First-principles data

## perovskite cell of 8 CaTiO3 units with co-substitution of 4 Ca by Bi and 4 Ti by Sc, one special quasirandom structure, stress-free
GGA-PBEsol results
remark: not checked against measurements; the perovskite cell's tilts and polarity may come from its cation order
total energy relative to the perovskite end members (0.5 CaTiO3 + 0.5 BiScO3): 98.8 meV per formula unit

## NbF5/Si-terminated NbSi2(10-12) with an Cl precoverage of 7.8 nm⁻², in-plane cell area 1.53 nm²
rev-vdW-DF2 results
remark: the surface itself rearranges; the layer rearranges into a lower form than its reference; the layer has a lower arrangement that the search missed
longest Nb-F bond length in the adsorbate: 1.90 angstrom

## m-Hf0.5Zr0.5O2 (111) slab in vacuum (P21/c, 6 cation layers), Hf and Zr in alternate planes, bare, doped with 1 La for Hf and 1 interstitial H per 49 Å² cell, dopants in the middle layers
r2SCAN+rVV10 results
remark: not checked against measurements
E_sol vs. La2O3 (hexagonal, consumed), H2O (consumed) and HfO2 (monoclinic, released): 0.799 eV per La
doping-induced change in vacuum-level offset (absolute value): 0.06 eV

## transition state of the gas-phase protolysis Ti(N(CH3)2)3Cp + HI → Ti(N(CH3)2)2CpI + HN(CH3)2, singlet channel, step 2 out of 2
ωB97X-D3(BJ) results
r(Ti–N) of the scissile bond: 2.99 angstrom
Mayer bond order for the titanium–nitrogen bond that undergoes cleavage in the reaction: 0.13
r(H–I) of the scissile bond: 2.54 angstrom
Mayer bond order for the hydrogen–iodine bond that undergoes cleavage in the reaction: 0.07
Ti-I internuclear distance for the bond formed in going from reactants to products: 2.78 angstrom
Mayer bond order (MBO) of the Ti–I bond created during the reaction: 0.86

## adsorbate-free wurtzite-type ZnO(10-10), Al atom (in C2H6Al; bonded to 2 C, and to 2 O of the surface) of the adsorbed product of the step AlMe3 → AlMe2* + Me*, adsorbate coverage of 0.75 per nm²
HSE06 ΔSCF on r2SCAN+rVV10 geometries results
remark: its lab check passed, but had no case like this; its calibration, in a metal, may not carry over; the product may have lower forms
Al 2p3/2 BE (vs. E_vac of the adsorbate-free surface, one-point calibration to experiment): 78.53 eV

## indium gallium oxide (amorphous, 1 In per 5 Ga), O atom (neighbours Ga at 1.87 Å (which has 3 O), Ga at 1.89 Å (5 O), In at 2.03 Å (5 O); 2.7 Å from the defect) at an O vacancy holding two H (charge 0; as two H on metals; the missing O was bonded to 3 Ga; nearest metals Ga at 1.9 Å, Ga at 1.9 Å, Ga at 2.1 Å, Ga at 3.1 Å and Ga at 3.6 Å)
LAK on r2SCAN geometries results
remark: such values missed their lab check; a learned potential made the glass
¹⁷O NMR quadrupolar coupling parameter C_Q: 4.39 MHz
EFG asymmetry parameter η: 0.84

## bare iridium (111) substrate, band of the skeletal bend at CH bonded to two C and Ru (mixed with the bend of CH bonded to two C and Ir; skeletal bend at Ru bonded to five C and three Ir; the higher in wavenumber of 2 such; 2 modes per cell) at the reacting site after the step RuCp2 → Ru(C5H5)* + C5H5*, in-plane cell area of 1.0 nm²
rev-vdW-DF2 results
remark: not checked against measurements; the product may have lower forms
IR intensity per cell with the field normal to the surface: 4.7 km/mol

## amorphous InGaZnO_x (In/Ga/Zn molar ratio 4/1/1), O atom (bonded to 3 In and 1 Zn; 3.54 Å from the defect) at interstitial H (charge -1; as H on metal; nearest metals In at 1.8 Å, In at 2.1 Å, Zn at 3.0 Å, In at 3.1 Å and In at 3.4 Å)
HSE06 on r2SCAN geometries results
remark: such values missed their lab check; a learned potential made the glass; usually not the lowest form at this charge
¹⁷O NMR quadrupolar coupling parameter C_Q: -1.34 MHz

## dangling bond of N3≡Ga• type near the SiO2 interface with both polar faces of Al0.25Ga0.75N, 0.6 Å into the Al0.25Ga0.75N from interface 1, the metal face, (0001), of Al0.25Ga0.75N against SiO2, total charge 0, reaction: Ga• + HF → Ga-F + H
HISS results
remark: one path at one site in one model; not checked against measurements
asymptotic reaction energy (separated reactants to separated products): 0.47 eV

## amorphous Ga-Zn oxide (Ga:Zn = 2:1), O atom (bonded to 2 Ga and 1 Zn; 2.62 Å from the defect) at interstitial H (charge -1; as a hydroxyl; nearest metals Ga at 2.4 Å, Zn at 2.7 Å, Ga at 2.8 Å, Ga at 3.0 Å and Ga at 3.0 Å)
r²SCAN results
remark: such values missed their lab check; a learned potential made the glass; metals trap two of the electrons
¹⁷O NMR quadrupolar coupling parameter C_Q: 5.44 MHz
EFG asymmetry parameter η: 0.11

## boron nitride in F-43m, complex of a silicon substitutional on boron and a silicon substitutional on boron, lowest-energy configuration for each charge state
HSE results
remark: not checked against measurements
relaxation volume ΔV_rel of the 0 charge state: 14.4 Å^3
lowest (most negative or least positive) strain derivative of the formation energy among defect orientations, (001) biaxial tension, q = 0: -593 meV/%
max. slope of formation energy vs. (001) biaxial tensile strain across orientational variants of the defect, charge 0: -516 meV/%
minimum ∂E_form/∂ε over orientations, uniaxial tension along [110] with lateral relaxation, charge state 0: -323 meV/%
maximum ∂E_form/∂ε over orientations, uniaxial tension along [110] with lateral relaxation, charge state 0: -198 meV/%

## the reactant complex of the gas-phase protolysis MoHCp2I + HI → MoCp2I2 + H2, singlet
r2SCAN-D4//ωB97X-D3(BJ) results
remark: not checked against measurements
enthalpy minus the summed enthalpies of the isolated reactants, all at 298 K: -23.3 kJ mol⁻¹

## silicon carbide in P6_3mc, C knock-on, 4H structure, one of the nonequivalent lattice sites, 4-fold coordinated by Si, 192-atom simulation cell, T = 0 K, initial velocity along [0.01 0.04 -0.05 1] at 69° to a nearest-neighbor direction, aimed 0.1 Å wide of the Si atom 3.1 Å ahead
r2SCAN molecular dynamics results
peak kinetic energy of any non-PKA atom (11.9 eV recoil): 1.3 eV
peak kinetic energy of any non-PKA atom (14.3 eV recoil): 2.0 eV
peak kinetic energy of any non-PKA atom (17.2 eV recoil): 2.5 eV
peak kinetic energy of any non-PKA atom (20.6 eV recoil): 4.3 eV
peak kinetic energy of any non-PKA atom (24.8 eV recoil): 7.1 eV
peak kinetic energy of any non-PKA atom (29.7 eV recoil): 10.4 eV

## ruthenium monosilicide in Pm-3m, beryllium diffusing by the vacancy mechanism, Ru-site substitutional–vacancy pair, vacancy also on the Ru site
PBEsol on r2SCAN geometries results
remark: the same calculation in r2SCAN missed its lab check; an upper bound
Q at fixed vacancy concentration: 3.24 eV

## monoclinic (P21/c) HfO2 with La on 6.25% of the cation sites and H on 3.12% of the anion sites, stress-free, one quasi-random Hf30La2O62H2 cell
HSE results
remark: not checked against measurements
shortest edge length of the pseudo-cubic unit cell: 5.158 angstrom
intermediate pseudocubic lattice parameter: 5.205 angstrom
long-axis lattice parameter of the pseudocubic cell: 5.321 angstrom

## HfO2(-111) (monoclinic, clean surface), one impact of a neutral 25 eV Ar atom, 30° off-normal incidence, trajectory 0.55 Å from Hf 1.2 Å beneath the top and 1.68 Å from O 0.6 Å beneath the top, 0 K substrate, depths referenced to the uppermost host atom, positive downward, negative above it
r2SCAN molecular dynamics results
remark: one trajectory, not a mean
change in potential energy ΔU at t = 1.2 fs: -0.03 eV
change in potential energy ΔU at t = 7.1 fs: -0.04 eV
change in potential energy ΔU at t = 13 fs: 0.07 eV
change in potential energy ΔU at t = 18.9 fs: 0.91 eV
change in potential energy ΔU at t = 24.9 fs: 7.17 eV
change in potential energy ΔU at t = 30.2 fs: 19.02 eV

## reaction Cu(hfac)2(g) + 2 Al(CH3CH(CH2)CH3)3(g) → CuAl2(s) + 4/7 Hhfac(g) + 6/7 CF2CCHCCF(g) + 6 CH3C(CH2)CH3(g) + 20/7 CO(g) + 6 HF(g), Hhfac: hexafluoroacetylacetone (enol), hfac: hexafluoroacetylacetonate
RPBE//rev-vdW-DF2 results
remark: this method missed its lab check, putting depositions too far uphill
electronic contribution to the reaction energy: 4.23 eV
reaction free energy at 200 °C with each gas at 1 bar: -6.90 eV
reaction free energy at 300 °C with each gas at 1 bar: -9.03 eV
reaction free energy at 400 °C with each gas at 1 bar: -11.16 eV

## β-Si3N4(0001), 6.0 nm⁻² NH2 + 6.0 nm⁻² NH, + 5.3 nm⁻² HCl, one impact of a neutral 25 eV Ar atom, incident along the normal, on a line that passes 1.56 Å from Cl 2.5 Å above the top and 0.60 Å from H 0.7 Å above the top, slab at 0 K, at the moment of the greatest force on the projectile
RPBE on r2SCAN geometries results
remark: not checked against measurements; one trajectory, not a mean
potential energy referenced to the undisturbed surface and a distant projectile: 12.79 eV

## Mn in bcc Mo (lattice diffusion)
RPBE results
remark: the same calculation in r2SCAN missed its lab check
relative stability of substitutional Mn (energy above the lowest-energy Mn state there): 0.00 eV
relative energy of the substitutional Mn–vacancy pair on Mo sites, referenced to the most stable Mn state there: 2.70 eV

## the reaction TaBr5* → TaBr4* + Br* on Al-terminated Al3Ta(110) precovered with 17.2 H per nm², 1.4 nm² cell
harmonic transition-state theory on rev-vdW-DF2 results
remark: this method missed its lab check on clean surfaces' barriers; the saddle has no imaginary mode on a rigid slab; the surface itself rearranges; the layer rearranges into a higher form than its reference, and a lower one may exist; the search may have missed a lower arrangement of the layer; may include a further rebuilding of the surface; any barrier to entering the layer is left out; the saddle is mainly another motion than the bond's breaking; may be too fast, as any rise to the separated fragments isn't counted
base-10 logarithm of the reaction probability per incident gas molecule at 300 °C, if not blocked by the layer: 0.0

## a free-standing (-111) film of 6 cation layers cut from monoclinic (P21/c) HfO2, with 2 H2O taken up on each face, doped with 1 Ti for Hf per 44 Å² cell, dopants in the outermost cation layer
r2SCAN+rVV10 results
remark: not checked against measurements
dissolution energy of rutile TiO2 with displaced host cations forming monoclinic HfO2: 0.170 eV per Ti

## InGaZnO4 in P2/m, Li on Zn's site next to Li on Zn's site, Ga and Zn ordered in rows, charge -1, spin 1/2, about Cs symmetry, nucleus: In with 6 O at 2.14 to 2.26 Å, 3.06 Å from the atom with the most spin
HSE results
remark: the isotropic part lacks core polarization
A_iso(¹¹⁵In): -18.7 MHz
b(¹¹⁵In) (A∥ = a + 2b): -0.54 MHz

## SiHCl3 adsorbed on Ni-terminated δ-Ni2Si(100) (axes b < a < c) precovered with 5.7 CO per nm², 1.05 nm² cell
rev-vdW-DF2 results
remark: this method missed its lab check on clean surfaces; the layer rearranges into a higher form than its reference, and a lower one may exist; it may split as it lands
surface binding energy of the adsorbate, E_b (negative if bound): -0.60 eV

## free-standing (100) slab of tetragonal (P42/nmc) Hf0.5Zr0.5O2 with 8 cation layers, hkl for a, b, c = 3.6, 3.6, 5.2 Å, Hf and Zr on alternating planes, 1 units of 3 O exchanged for 2 N on each face, per 37 Å² cell
r2SCAN on r2SCAN+rVV10 geometries results
remark: not checked against measurements; it may have no barrier to the lower form; only metastable
γ_surf (mean of both faces, relative to the crystal and free NH3 and H2O at 0 K): 3.56 J m-2
excess energy over the bulk monoclinic (P21/c) polymorph and free NH3 and H2O molecules at 0 K: 1142.9 meV per cation
absolute value of the vacuum-level discontinuity across the film: 0.23 eV